{"compound": "amorphous InGaZnO4 of low density (5.24 g/cm³)", "system": "O atom (bonded to 1 In, 1 Ga and 1 Zn at 1.81 to 2.14 Å), defect-free, quenched sample 7", "method": "HSE06 on r²SCAN geometries", "remark": "such values missed their lab check; a learned potential made the glass", "¹⁷O quadrupole coupling constant (C_Q) [MHz]": 3.70}
{"compound": "pristine RuAl(110)", "system": "Cl atom (in Cl4W; bonded to W, and to 2 Ru of the surface) of reacted WCl6 (split into Cl4W (on Al and Ru) and 2 × Cl (on Al and Ru)), surface concentration Γ = 1.00 nm⁻²", "method": "PBEsol ΔSCF on r²SCAN+rVV10 geometries", "remark": "not checked against measurements; other products may be lower", "chemical shift of the chlorine 2p3/2 binding energy relative to chlorine bonded to tungsten in WCl6 vapour, corrected by adding the work function of the adsorbate-free surface [eV]": -2.17}
{"compound": "MoNiP2", "space_group": "P6_3/mmc", "system": "r2SCAN-relaxed structure", "method": "DFT (r2SCAN)", "G/A (ballistic) across (0001) [×10¹⁵ S/m²]": 0.356, "G/A (ballistic) across (10-10) [×10¹⁵ S/m²]": 0.354, "G/A (ballistic) across (11-20) [×10¹⁵ S/m²]": 0.346, "G/A (ballistic) across (10-11) [×10¹⁵ S/m²]": 0.358}
{"compound": "adsorbate-free monoclinic HfO2(001) surface", "system": "ordered monolayer of the carboxylic acid C13H26O2 (R-COOH → RCOO* + H*, R = dodecyl, H* on a surface anion), 3.79 molecules/nm², 1 per cell", "method": "optB88-vdW on rev-vdW-DF2 geometries", "remark": "not checked against measurements; includes a rearrangement of the surface", "energy change per molecule on reaction of the gas with the uncoated surface (negative if energy is released) [eV]": -3.84}
{"compound": "gas-phase dissociative electron attachment e⁻ + SiF3(NHMe) → SiF3⁻ + NHMe", "method": "PBE0-D3(BJ)//ωB97X-D3(BJ)", "remark": "not checked against measurements", "thermochemical reaction threshold ΔE(0 K) [eV]": 2.30}
{"compound": "polar orthorhombic (Pca21) HfO2 with Gd on 12.5% of the cation sites, Ti on 6.25% of the cation sites and compensating vacancies on 3.12% of the O sites", "system": "stress-free, one quasi-random Hf26Gd4Ti2O62 cell, uniform polarization reversal with oxygen crossing the cation planes, through Pbcm", "method": "DFT (LDA)", "remark": "not checked against measurements; the polar phase is strongly distorted", "polarization reversal barrier [meV per formula unit]": 156.5, "ΔE between final and initial polarization states, E_final − E_initial, with dopants kept on their original sites [meV per formula unit]": 42.9, "c-axis spontaneous polarization, half the polarization change on switching [μC/cm²]": 70.5}
{"compound": "rutile TiO2", "system": "(101) film strained 25% of the way to the lattice of WO2, space group P21/c, the ideal rutile cell's axes, single domain at 0 K and fixed strain", "method": "DFT (LDA)", "remark": "the same calculation in r2SCAN+rVV10 missed its lab check; its symmetry isn't settled; undoped rutile TiO2 comes out much too soft", "smallest principal value of the zero-frequency dielectric tensor": 252, "middle eigenvalue of ε_static": 416, "largest principal static dielectric constant": 880}
{"compound": "one Ti atom on a perfect GaS monolayer without a substrate", "method": "RPBE on r²SCAN+rVV10 geometries", "remark": "the same calculation in r2SCAN+rVV10 missed its lab check; a lower state that displaces an atom of the sheet isn't counted", "−ΔE_ads at the most stable site, relative to the free atom [eV]": 1.93}
{"compound": "Al", "space_group": "Fm-3m", "system": "(111) cleavage through a layer of substitutional Sb on Al sites, Sb coverage 3.63 atoms nm⁻² or 1 per 4 primitive 1×1 cells, no net cell charge, cleavage through a 2.30 Å interlayer gap", "method": "DFT (r2SCAN)", "traction at a rigid opening displacement of 0.25 Å [GPa]": 7.49, "traction at a rigid opening displacement of 0.45 Å [GPa]": 9.28, "traction at a rigid opening displacement of 0.65 Å [GPa]": 8.72, "traction at a rigid opening displacement of 0.9 Å [GPa]": 7.20, "traction at a rigid opening displacement of 1.4 Å [GPa]": 4.53, "traction at a rigid opening displacement of 2.2 Å [GPa]": 2.13}
{"compound": "gaseous C2F4⁻", "system": "doublet, anion of: tetrafluoroethylene", "method": "ωB97X-D3(BJ)", "remark": "the ion is at best metastable", "ZPVE [eV]": 0.482, "lowest harmonic vibrational frequency [1/cm]": 101, "maximum harmonic vibrational wavenumber [1/cm]": 1276}
{"compound": "Be-alloyed rock-salt MgO containing 2 Be in place of Mg per 16 formula units", "system": "single SQS, (111) film coherently strained to TiN, space group P1", "method": "r²SCAN+rVV10", "remark": "not checked against measurements", "effective coordination number of Mg": 5.8, "largest Mg displacement magnitude u_max from ideal positions [angstrom]": 0.14, "largest O displacement magnitude u_max from ideal positions [angstrom]": 0.21}
{"compound": "RhAl", "space_group": "Pm-3m", "system": "hydrogen displaced off-center from the aluminum lattice site", "method": "LAK + defect scattering theory", "remark": "not checked against measurements; may not be converged with the cell's size", "residual resistivity increase per at.% of defects, dilute limit [μΩ cm per at.%]": 4.05}